Formula; Space group; Theory; Remark; Result
La4Pd3Sb8; P-4m2; r2SCAN+rVV10; -; calculated E_gap with SO coupling 0.00 eV
Co2Ge2U; I4/mmm; r2SCAN; -; formation energy from the elements -0.41 eV/atom
Nd6O12Tc; R-3; HSE06; 4f levels left out; calculated smallest direct gap 1.63 eV
Cl8Ge2KY; P-1; r2SCAN+rVV10; -; formation energy from the elements -1.73 eV/atom
Ge2Na4PbTe6; C2; r2SCAN+rVV10; -; atomic volume 31.1 Å³ per atom
Ba3Ga2; Cmmm; r2SCAN; -; "C44 12.5 GPa; C55 15.1 GPa; C66 4.3 GPa"
AuLaSn; P6_3mc; r2SCAN; -; "interband part of Im ε(ω) at a photon energy of 0.5 eV 15; interband part of Im ε(ω) at a photon energy of 0.75 eV 9.9; interband part of Im ε(ω) at a photon energy of 1 eV 12; interband part of Im ε(ω) at a photon energy of 1.25 eV 25; interband part of Im ε(ω) at a photon energy of 1.5 eV 41; interband part of Im ε(ω) at a photon energy of 2 eV 21"
CaRh2Si; P63/mmc; r2SCAN; -; "CIELAB lightness L* 83; CIELAB a* (+ red, − green) -3; CIELAB b* 4; CIELAB chroma 5"